DFT results

[DFT-PBE] CaMgCo2Al8 in Cmmm, #65, under biaxial strain of +2% in the (001) plane, other dimensions fixed: DOS within ~0.4 eV of E_F = 0.303 states/eV per atom, ΔE vs. the undeformed cell = 7.410 meV atom⁻¹, mean biaxial stress (tension positive) = 3.232 GPa